Calculations on an adlayer of Al(CH3) on Al-terminated Al3Ta(110) (1.4 nm² cell) with rev-vdW-DF2 yield a WF at 12.2 per nm² of 3.93 eV. Calculations on HCl on clean Si0.5Ge0.5(100)-p(2×2) with buckled dimers (coverage 0.82 per nm², reacted: split into Cl (on Si) and H (on Ge), 1 Cl-H bond opened) with r²SCAN+rVV10 (remark: this method missed its lab check; one random arrangement of the alloy; other products may be lower) yield an adsorption energy with surface reaction, referenced to the gas-phase molecule (exothermic negative) of -2.45 eV. With DFT-HSE06, we obtain for an O vacancy in amorphous In-Ga oxide (In:Ga = 1:1) (180-atom sample no. 1) (remark: a learned potential made the glass; not checked against measurements) a long-range migration barrier from the lowest-energy site, charge state +2 of 1.53 eV. With HSE06 on r²SCAN geometries, we obtain for an O atom (bonded to 3 Ga; 2.73 Å from the defect) at an O vacancy holding one H (charge +1; as H on metal; the missing O was bonded to 1 In and 2 Ga; nearest metals Ga at 1.7 Å, In at 2.2 Å, Ga at 2.5 Å, Zn at 3.0 Å and Ga at 3.5 Å) in InGaZnO4 in a low-density amorphous state at 5.53 g/cm³ (remark: such values missed their lab check; a learned potential made the glass) an oxygen-17 quadrupolar coupling C_Q of 5.17 MHz. Calculations on the metathesis reaction Rh(CH2CHCH2)3 + SiCl4 → Rh(CH2CHCH2)2Cl + SiCl3CH2CHCH2 in the gas phase with PW6B95-D3(BJ)//ωB97X-D3(BJ) (remark: not checked against measurements) yield a molar reaction enthalpy ΔrH at T = 298 K of 24.9 kJ/mol. Calculations on the reaction [C6H5N]H* + HfCl4 → [C6H5N]HfCl3* + HCl at a full inhibitor layer of aniline (bound by aniline + OH* → C6H6N* + H2O; 2.3 per nm²) on hydroxylated m-ZrO2(-111) surface (4.5 bridging OH/nm²) (surface cell area 1.33 nm², p = 10 Pa) with transition-state theory on optB88-vdW//r²SCAN+rVV10 (remark: not checked against measurements; a higher saddle may lie on the way; from a constrained structure, not a true saddle; the true top may be higher; with estimated vibrations) yield a log10 of net reaction events per site per second at 150 °C, disregarding competing reactions of -0.1, a log10 of net reaction events per site per second at 250 °C, disregarding competing reactions of 2.1 and a log10 of net reaction events per site per second at 350 °C, disregarding competing reactions of 1.9. With HISS, we obtain for near-interface C_Si in SiO2/4H-SiC (polar faces) (site bound to 4 C in 4H-SiC, 1.4 Å from interface 2, where its (000-1) carbon face meets SiO2) (remark: one site in one model; a metastable level in HSE06; includes a wider rearrangement of the stack; the same calculation in HSE06 missed its lab check) a thermodynamic transition level ε(+2/+1) relative to the 4H-SiC valence band maximum of 1.43 eV. Calculations on an interstitial Mn atom (Mn_i) in diamond-cubic germanium (Fd-3m) (most stable geometry for each charge state) with DD-r²SCAN yield a trace of the relaxation volume tensor for q = +2, EF at the VBM of 16.4 Å³, a defect relaxation volume in charge state +2 at EF = E_CBM of 31.9 Å³, a dΔE_f/dε for (001) in-plane biaxial strain (positive in tension), q = +2, εF = 0 at the VBM of -99 meV/% and a strain sensitivity of the charged-state formation energy at the VBM, q = +2, uniaxial tensile stress along [110], signed per unit tensile strain of -48 meV/%.